Computed values

Compound & Symmetry & System & Method & ⁶⁹Ga nuclear quadrupole coupling eQV_zz/h [MHz] & Spin density integrated over the atom's Voronoi cell [electrons] \\
\hline
wurtzite GaN & - & Ga-on-N antisite, charge -1, spin 1/2, about Cs symmetry, nucleus: Ga with 4 N at 1.92 to 1.96 Å, 4.99 Å from the atom with the most spin, mean of 2 alike & DD-PBE0 on HSE06 geometries & 5.88 & 0.007 \\
ZnGaInO$_4$ & P2/m & complex of a missing Zn atom and a missing Zn atom, Ga and Zn ordered in rows, charge -1, spin 1/2, about C1 symmetry, nucleus: Ga with 4 O at 1.83 to 1.88 Å, 3.96 Å from the atom with the most spin & PBEsol on HSE06 geometries & -22.4 & -0.001 \\
β-Ga$_2$O$_3$ & - & Ni substituting for Ga, charge 0, spin 1/2, on the Ga site with 6 O at a mean 2.00 Å, about C1 symmetry, nucleus: Ga with 6 O at 1.90 to 2.12 Å, 3.04 Å from the atom with the most spin & DD-PBE0 on HSE06 geometries & 13.8 & 0.000 \\